First-principles data

Compound, Case, Functional, Remark, ¹⁷O quadrupolar coupling constant C_Q [MHz], EFG asymmetry parameter η
amorphous InGaZnO4 of low density (4.75 g/cm³), "O atom (bonded to 3 In and 1 Zn; 3.31 Å from the defect) at an O vacancy (charge 0; the missing O was bonded to 1 In, 1 Ga and 1 Zn; nearest metals In at 1.6 Å, Ga at 1.7 Å, Zn at 1.8 Å, In at 3.7 Å and Zn at 4.0 Å)", r2SCAN, "such values missed their lab check; a learned potential made the glass; the sign means little, as η is near 1", 2.31, 0.96